DFT results

When [Cu(CH4N2S)(H2O)3]+ in aqueous media (distorted tetrahedral, singlet, ligand bound by 1 S; ligand, in any protonation state: thiourea) is calculated with B3LYP-D4/C-PCM with no outer waters, the Cu–S(ligand) distance is 2.225 Å, the distance from Cu to the nearest coordinated water oxygen is 2.136 Å and the longest Cu–O(aqua) distance is 2.273 Å.